Simulation summary

HfO2 (P42/nmc), Ir on Hf's site | r²SCAN (remark: this charge state isn't settled) | distance from the Ir atom to its nearest neighbour, O (charge +7) 1.82 Å | displacement of the Ir atom from the lattice site (charge +7) 0.34 Å | distance from the Ir atom to its nearest neighbour, O (charge +6) 1.88 Å | displacement of the Ir atom from the lattice site (charge +6) 0.32 Å | distance from the Ir atom to its nearest neighbour, O (charge +2) 1.91 Å | displacement of the Ir atom from the lattice site (charge +2) 0.50 Å